Formula & Case & Method & Remark & Result \\
\hline
gas-phase dissociative electron attachment e⁻ + GaMe2(NCO) → GaMe2⁻ + NCO & - & PBE0-D3(BJ)//ωB97X-D3(BJ) & not checked against measurements & thermodynamic threshold (T = 0 K) 3.74 eV \\
gaseous Ni(PF3) & name: (trifluorophosphine)nickel & PBE0-D3(BJ)//ωB97X-D3(BJ) & not checked against measurements; the double hybrid and the other functionals disagree & VIE 7.68 eV; AIE 7.06 eV \\
amorphous phase of InGaZnO4 (270 K/ps quench) & O atom (neighbours Ga at 1.84 Å (which has 4 O), Ga at 1.91 Å (4 O), Ga at 1.96 Å (4 O)), quenched structure 3, no defects, broadening of 1 eV, energy axis shifted so the ZnO peak matches experiment & LAK with a full core hole on r²SCAN geometries & not checked against measurements; a learned potential made the glass & peak absorption cross section at the oxygen K edge (1st peak out of 2) 1.31 Mb; O K-edge XAS intensity at the top of peak 2 of 2 (as a cross section) 0.65 Mb \\
the gas-phase ligand exchange AlCl3 + Al(CH3)3 → Al(CH3)Cl2 + Al(CH3)2Cl & - & collision theory for hard spheres 5 Å across & not checked against measurements; no saddle was found, and the real rate may be far lower; the pair may be trapped as a complex & log10 of an upper bound on the high-pressure-limit rate coefficient in cm³ molecule⁻¹ s⁻¹ at 100 °C -9.5; log10 of an upper bound on the high-pressure-limit rate coefficient in cm³ molecule⁻¹ s⁻¹ at 200 °C -9.4; log10 of an upper bound on the high-pressure-limit rate coefficient in cm³ molecule⁻¹ s⁻¹ at 300 °C -9.4; log10 of an upper bound on the high-pressure-limit rate coefficient in cm³ molecule⁻¹ s⁻¹ at 400 °C -9.4 \\